Calculations on an O vacancy holding one H (charge -1; with two electrons trapped on metals) in low-density amorphous InGaZnO₄ (5.24 g/cm³) with r²SCAN (remark: not checked against measurements; a learned potential made the glass; without the cell's charged background, about 0.2 eV higher per unit of positive charge; with the core hole its sign may differ; some sites may ionize in a larger cell; some sites include a lasting rearrangement of the glass; most sites are probably less stable than at charge +1) yield an initial-state O 1s core-electron binding energy shift (ΔCEBE) from the same atoms in the defect-free host, averaged over O within 4 Å of the defect, mean of 30 sites sampled of -0.07 eV, an initial-state chemical shift of the O 1s binding energy (average for neighbouring O atoms up to 4 Å from the defect, relative to their own defect-free values, lower end of the range over 30 sites) of -0.22 eV and an initial-state O 1s core-electron binding energy shift (ΔCEBE) from the same atoms in the defect-free host, averaged over O within 4 Å of the defect, maximum of 30 sites sampled of 0.24 eV. Calculations on an O atom (bonded to 3 In and 1 Zn; 3.83 Å from the defect) at interstitial H (charge -1; as a hydroxyl; nearest metals In at 2.4 Å, In at 2.6 Å, Zn at 2.7 Å, Zn at 2.7 Å and In at 2.8 Å) in amorphous indium-zinc oxide (2:1 In:Zn) with r²SCAN (remark: not checked against measurements; a learned potential made the glass; it may ionize in a larger cell; metals trap two of the electrons, and in HSE06 such forms are almost never as stable as charge +1; without the cell's charged background, about 0.2 eV higher per unit of positive charge; with the core hole its sign may differ) yield a ΔEB(O 1s, initial state) with respect to the pristine-film O average of 0.34 eV and an initial-state O 1s core-level binding energy shift relative to the same atom in the defect-free structure of 0.23 eV. With r²SCAN, we obtain for an O atom (bonded to 1 Ga and 2 Zn; 3.86 Å from the defect) at an O vacancy with one H 2.0 Å away (charge -1; as H on metal; the missing O was bonded to 2 Ga and 2 Zn; the metals nearest to the vacant site are Ga at 1.5 Å, Zn at 1.6 Å, Ga at 2.0 Å, Zn at 2.7 Å and Zn at 2.8 Å) in amorphous gallium-zinc oxide (2:1 Ga:Zn) (remark: not checked against measurements; a learned potential made the glass; metals trap two of the electrons; without the cell's charged background, about 0.2 eV higher per unit of positive charge; with the core hole its sign may differ) a ΔEB(O 1s, initial state) with respect to the pristine-film O average of -0.20 eV and an initial-state O 1s core-level binding energy shift relative to the same atom in the defect-free structure of 0.19 eV. With r²SCAN, we obtain for an O atom (bonded to 3 Ga; 2.86 Å from the defect) at an O vacancy with one H 3.0 Å away (charge -1; as H on metal; the missing O was bonded to 3 Ga; the metals nearest to the vacant site are Ga at 1.5 Å, Ga at 1.8 Å, Ga at 2.3 Å, Ga at 3.2 Å and Ga at 3.5 Å) in amorphous Ga₂O₃ (remark: not checked against measurements; a learned potential made the glass; metals trap two of the electrons; without the cell's charged background, about 0.2 eV higher per unit of positive charge; with the core hole its sign may differ) a ΔEB(O 1s, initial state) with respect to the pristine-film O average of -0.76 eV and an initial-state O 1s core-level binding energy shift relative to the same atom in the defect-free structure of -0.36 eV. With r²SCAN, we obtain for an O atom (bonded to 1 In and 2 Ga; 3.98 Å from the defect) at an O vacancy holding one H (charge -1; as H on metal; the missing O was bonded to 2 In and 2 Ga; nearest metals In at 1.8 Å, Ga at 2.0 Å, In at 2.1 Å, Ga at 2.5 Å and Ga at 3.7 Å) in amorphous indium-gallium oxide (1:2 In:Ga) (remark: not checked against measurements; a learned potential made the glass; metals trap two of the electrons, and in HSE06 such forms are almost never as stable as charge +1; without the cell's charged background, about 0.2 eV higher per unit of positive charge; with the core hole its sign may differ) a ΔEB(O 1s, initial state) with respect to the pristine-film O average of -0.24 eV and an initial-state O 1s core-level binding energy shift relative to the same atom in the defect-free structure of -0.07 eV. With r²SCAN, we obtain for an O atom (bonded to 4 In; 3.43 Å from the defect) at an O vacancy (charge +2; the missing O was bonded to 4 In; nearest metals In at 2.0 Å, In at 2.3 Å, In at 2.5 Å, In at 2.6 Å and In at 3.1 Å) in amorphous mixed oxide of indium, gallium and zinc in the atomic proportions 4:1:1 (remark: not checked against measurements; a learned potential made the glass; includes a lasting rearrangement of the glass; without the cell's charged background, about 0.2 eV higher per unit of positive charge; with the core hole its sign may differ) a ΔEB(O 1s, initial state) with respect to the pristine-film O average of 0.33 eV and an initial-state O 1s core-level binding energy shift relative to the same atom in the defect-free structure of 0.25 eV. With r²SCAN, we obtain for an O atom (bonded to 1 In, 1 Ga and 2 Zn; 2.59 Å from the defect) at an O vacancy with one H 3.8 Å away (charge -1; as H on metal; the missing O was bonded to 1 Ga and 2 Zn; the metals nearest to the vacant site are In at 1.6 Å, In at 1.8 Å, Zn at 1.9 Å, Zn at 3.5 Å and In at 3.6 Å) in amorphous mixed oxide of indium, gallium and zinc in the atomic proportions 5:1:3 (remark: not checked against measurements; a learned potential made the glass; it may ionize in a larger cell; metals trap two of the electrons, and in HSE06 such forms are almost never as stable as charge +1; without the cell's charged background, about 0.2 eV higher per unit of positive charge; with the core hole its sign may differ) a ΔEB(O 1s, initial state) with respect to the pristine-film O average of -0.14 eV and an initial-state O 1s core-level binding energy shift relative to the same atom in the defect-free structure of -0.06 eV. Calculations on an O atom (bonded to 3 In and 1 Zn; 3.24 Å from the defect) at interstitial H (charge +1; as a hydroxyl; nearest metals In at 2.4 Å, In at 2.4 Å, Ga at 2.4 Å, Zn at 2.6 Å and Zn at 3.2 Å) in amorphous In-Ga-Zn oxide (In:Ga:Zn = 3:1:2) with r²SCAN (remark: not checked against measurements; a learned potential made the glass; without the cell's charged background, about 0.2 eV higher per unit of positive charge; with the core hole its sign may differ) yield a ΔEB(O 1s, initial state) with respect to the pristine-film O average of 0.16 eV and an initial-state O 1s core-level binding energy shift relative to the same atom in the defect-free structure of 0.10 eV.